We ran HSE06 hybrid DFT on ScPdPtZn in F-43m and found that its volume is 16 A^3/atom.